IGZO (InGaZnO4) in P2/m, Au substituting for Ga (Au_{Ga}), Ga and Zn ordered in rows, charge +1, spin 1/2, about Cs symmetry, nucleus: In with 6 O at 2.13 to 2.23 Å, 4.85 Å from the atom with the most spin, mean of 2 alike / DD-PBE0 on HSE06 geometries / Voronoi spin population of the atom: 0.000 electrons
SiO2(101) (α-cristobalite, 4.9 single silanols/nm²), band of the umbrella of SiH3 bonded to O (one mode per cell) at the reacting site before the step O-SiH3* + H2O → O-SiH2(OH)* + H2 (earlier: SiH3(NiPr2) binds at O-H and loses NiPr2 as HNiPr2), cell area 1.6 nm² / PBEsol (remark: not checked against measurements) / integrated IR absorption intensity per cell, polarised along the surface normal: 110 km/mol